DFT-HSE06 run on Cu₈Al₃(100) slab [C2/m], 11.9 Å thick film finished: calculated band gap = 0.00 eV
PET-OMat-S (machine-learned potential) run on HfTe [P4/nmm], Mo(Hf), 1 of 16 replaced (remark: doubtful: it includes the strain energy of another functional's geometry) finished: substitution energy = 1.74 eV
vdW-DF3-opt2 run on ScAl2B3N6 [P31m] finished: volume = 8.9 Å³/atom
EAM (force field) run on Co2Ni4Cu3Pt [C2] finished: shear modulus (Hill average) = 70.67 GPa, Young's modulus (Hill average) = 186.8 GPa, highest zone-centre vibration of the computed cell = 303.5 cm⁻¹, energy of mixing from CoNi2Cu2 and CoNi2Pt2 in the Imm2 structure = -18.54 meV/atom, Poisson's ratio (Hill average) = 0.322, longitudinal speed of sound in a polycrystal = 4.987 km/s
MS0 run on RaMn2O3 [C2/m], Fe substituting for Mn, 1 in 12 finished: net spin moment of the cell = 1 μB, largest spin moment on one atom = 4.385 μB
r2SCANh run on ZnCrPO₅ [P-1], neutral Liᵢ, supercell of 32 atoms finished: calculated widest gap near the Fermi level = 1.880 eV, calculated gap between filled and empty levels = 0.274 eV, net spin moment of the cell = 1 μB, largest spin moment on one atom = 3.101 μB
DFT-HSE06 run on Y4SnC2Bi [P-6m2], (11-20) surface, 3.6 Å film (remark: doubtful) finished: calculated smallest direct gap = 0.642 eV
DFT-HSE06 run on V9Mo2 [C2/m], (110) surface, 4.0 Å film (remark: doubtful: it includes the strain energy of another functional's geometry) finished: surface energy = 2.79 J/m2
DFT-PBEsol run on La₃RhIn₃Si₂ [P31m] (remark: doubtful: the average over energy may be far from the value at the Fermi level itself, and can even change the other way) finished: density of states within about 0.4 eV of the Fermi level = 0.463 states/eV per atom
DFT-r2SCAN run on Pt₅Ni₇(001) slab [C2/m], 16.4 Å thick film finished: density of states within about 0.2 eV of the Fermi level = 0.941 states/eV per atom, spin polarisation near the Fermi level = -62.36 %, largest spin moment on one atom = 1.087 μB
DFT-HSE06 run on SrYAl4 [F-43m], neutral Al vacancy, 24-atom cell finished: density of states within about 0.4 eV of the Fermi level = 0.453 states/eV per atom
HSEsol run on Ra₂TeF₂(101) slab [I4/mmm], 8.5 Å thick film finished: calculated band gap = 2.06 eV